We ran HSE06@PBE on ordered In0.5Ga0.5S(100) [Pmn2_1] (film thickness 3.8 Å) and found that its calculated band gap is 1.9 eV.
We ran HSE06+D3(BJ) on the (11-20) surface of HgCd2S2Se [P3m1] (8.4 Å film) and found that its calculated band gap is 2.1 eV.
When the (100) surface of SiGe [C2/m] (11.9 Å film, hydrogen-capped) is calculated with GLLB-SC, the calculated band gap is 1.5 eV. Measurements on Si0.5Ge0.5 (alloy, amorphous) find an optical gap of 1.45 eV (film, hydrogenated a-Si,Ge:H, about 50 at.% Ge, glow discharge, Tauc plot).
When SbAsI6 [R3] is calculated with r2SCAN+rVV10, the calculated band gap is 2.1 eV.
When a sheet of In2GaTe4 [P3m1] (1 layer) is calculated with r2SCAN meta-GGA, the calculated band gap is 0.0 eV.
When a (001)-oriented surface of gallium antimonide (GaSb) [Pa-3] (film thickness 3.8 Å) is calculated with DFT-LDA, the calculated band gap is 1.3 eV. In experiments on bulk GaSb (F-43m), the band gap is 0.67 eV (direct).
When platinum nickel palladium silicide (Pt4NiPdSi3) [Pm] is calculated with r2SCAN meta-GGA, the calculated band gap is 0.0 eV.
We ran DFT (PBEsol) on ordered TiSe0.5S0.5(11-20) [P-6m2] (film thickness 8.2 Å) and found that its calculated band gap is 0.0 eV.
When HfTiSi2O8 [I-4m2] is calculated with HSEsol, the calculated band gap is 4.1 eV.
We ran HSE06@PBE on Ge2Si(11-20) [P3m1] (5.9 Å thick hydrogen-passivated film) and found that its calculated band gap is 2.1 eV.
We ran DFT (PBE) on ZrSiC2(11-20) [P3m1] (film thickness 6.6 Å) (remark: doubtful: the cells may differ in a second way, such as a distortion that only some of them made, so their differences needn't come from the stated change) and found that its calculated band gap is 0.7 eV.
We ran r2SCAN meta-GGA on CdZn2S2Se [P3m1] and found that its calculated band gap is 1.2 eV.
We ran RPBE on a (0001)-oriented slab of Ir2Ni intermetallic (~13 Å thick ({111} of the parent cubic lattice), outermost Ir replaced by Pd) and found that its calculated band gap is 0.0 eV.
When SeS2 [C2] is calculated with r2SCAN+D3(BJ) (remark: doubtful: it relaxed to a cell whose proportions differ from the given one's by over 8%), the calculated band gap is 1.7 eV.
When Na3SbS4 [I-43m] is calculated with AM05, the calculated band gap is 2.0 eV.
When the (11-20) surface of CuPt-ordered InGaP2 [R3m] (8.0 Å film) is calculated with PBE0@PBE, the calculated band gap is 2.7 eV. Experiment gives bulk Ga0.5In0.5P (CuPt-ordered, R3m) a band gap of 1.85 eV (298 K, ordered alloy, smallest gap observed).
When a (0001)-oriented surface of gallium phosphide (GaP) [R-3m] (film thickness 19.3 Å) is calculated with DFT-LDA, the calculated band gap is 0.0 eV. As measured, bulk GaP (sphalerite, F-43m) has a band gap of 2.24 eV (298 K).
We ran DFT-LDA on a (010)-oriented surface of platinum palladium nickel silicide (PtPd3Ni2Si3) [Amm2] (film thickness 15.8 Å) and found that its calculated band gap is 0.0 eV.
When an atomically thin sheet of TlGaSeTe [R3m] (3L) is calculated with rev-vdW-DF2, the calculated band gap is 0.0 eV.
When potassium mercury oxide (K2HgO2) [I4/mmm] is calculated with DFT (PBEsol), the calculated band gap is 2.2 eV.
We ran B3LYP on AlGa2As3 [I-4m2] and found that its calculated band gap is 1.7 eV.
When LuScSi2O7 [C2] is calculated with HSE06 hybrid DFT, the calculated band gap is 6.8 eV.
We ran PBE+D3(BJ) on an atomically thin sheet of ReSTe [P6_3mc] (4L) and found that its calculated band gap is 0.0 eV.
We ran GLLB-SC on a (11-20)-oriented surface of beryllium zinc sulfide (BeZnS2) [R3m] (film thickness 9.0 Å) and found that its calculated band gap is 4.6 eV.